## AuPt₂CoGe₂ (P-6m2, no. 187)
r2SCAN results
E_f: 0.15 eV/atom